Simulation summary

| Crystal | Symmetry | Case | Functional | Result |
|---|---|---|---|---|
| NbTa3CN3 | P3m1 | - | r2SCAN+D3(BJ)-ATM | N(E) within ~0.2 eV of E_F 0.333 states/eV per atom |
| SrRuNiSi2 | I-4m2 | - | LDA | N(E) within ~0.2 eV of E_F 0.401 states/eV per atom |
| ScPtRhZn | I-4m2 | - | WC | N(E) within ~0.2 eV of E_F 0.472 states/eV per atom; Fermi velocity averaged over the Fermi surface 3.960 10⁵ m/s |
| Ca2BiSb2 | Immm | +1.2% biaxial strain in the (100) plane | PBEsol+D3(BJ) | N(E) within ~0.2 eV of E_F 0.405 states/eV per atom; strain-induced change in total energy 1.713 meV atom⁻¹; mean biaxial stress (tension positive) 0.769 GPa |
| SnGe4C | I-4m2 | at 3 GPa | SOGGA | N(E) within ~0.2 eV of E_F 0.250 states/eV per atom |
| BaAuGa3 | I4mm | - | LDA | N(E) within ~0.2 eV of E_F 0.416 states/eV per atom |
| MgAl2Si2 | P-3m1 | - | AM05 | N(E) within ~0.2 eV of E_F 0.193 states/eV per atom |
| In3Bi2 | P-3m1 | - | LDA (VWN) | N(E) within ~0.2 eV of E_F 0.386 states/eV per atom |
| Hf4CN3 | P-3m1 | on the lattice of Nb4CN3 | r2SCAN+SOC | N(E) within ~0.2 eV of E_F 0.254 states/eV per atom |
| Pt2Si | I4/mmm | -1% uniaxial strain along [001] | GGA-PBEsol | N(E) within ~0.2 eV of E_F 0.263 states/eV per atom; Fermi velocity averaged over the Fermi surface 9.916 10⁵ m/s; Drude plasma energy ħω_p averaged over directions 7.153 eV; Drude plasma frequency for light polarized in the basal plane 6.025 eV; free-carrier plasma energy in the c direction 8.995 eV; direction-averaged ρλ 10.76 10⁻¹⁶ Ω m² |
| BaSrNb2O6 | Fm-3m | at 5 GPa | r²SCAN | N(E) within ~0.2 eV of E_F 0.236 states/eV per atom |
| B1 scandium nitride | - | +3% biaxial strain in the (110) plane | GGA-PBEsol | N(E) within ~0.2 eV of E_F 0.027 states/eV per atom; strain-induced change in total energy 29.04 meV atom⁻¹; mean biaxial stress (tension positive) 13.30 GPa |
| Sc2O | P63mc | on the lattice of Sc2N | LDA (VWN) | N(E) within ~0.2 eV of E_F 0.892 states/eV per atom |
| TaNbWMo3 | Pm | - | LAK | N(E) within ~0.2 eV of E_F 0.461 states/eV per atom |
| MnP-type palladium monosilicide | Pnma | -2.4% uniaxial strain along [001] | GGA-PBEsol | N(E) within ~0.2 eV of E_F 0.263 states/eV per atom; strain-induced change in total energy 2.983 meV atom⁻¹; applied uniaxial stress (σ > 0 for tension) -2.737 GPa |
| Cr3Si-type V3Pt | - | - | LDA | N(E) within ~0.2 eV of E_F 1.395 states/eV per atom |
| B20 PtAl | - | - | LDA | N(E) within ~0.2 eV of E_F 0.221 states/eV per atom |
| BaPt2Cd2 | I4/mmm | at 3 GPa | r²SCAN | N(E) within ~0.2 eV of E_F 0.373 states/eV per atom |
| TaSi3Ge4 | Pm | - | r²SCAN | N(E) within ~0.2 eV of E_F 0.503 states/eV per atom |
| ZrTiPt | P4/nmm | - | r2SCAN-L | N(E) within ~0.2 eV of E_F 0.634 states/eV per atom |
| Fe3PbSi2 | P-6m2 | - | BEEF-vdW | N(E) within ~0.2 eV of E_F 0.890 states/eV per atom; spin polarization near the Fermi level -25.33 %; maximum atom-resolved spin moment 1.665 μ_B |
| Ni2In3 | P-3m1 | - | SCAN | N(E) within ~0.2 eV of E_F 0.300 states/eV per atom |
| TaZrB4 | P6/mmm | - | HSE06 | N(E) within ~0.2 eV of E_F 0.189 states/eV per atom |
| WIr | P4/mmm | - | GGA-PBEsol | N(E) within ~0.2 eV of E_F 0.451 states/eV per atom; Fermi velocity averaged over the Fermi surface 7.605 10⁵ m/s; G_Hill 209.4 GPa; modulus of elasticity (Hill average) 528.0 GPa; C11 742.5 GPa; C12 109.0 GPa |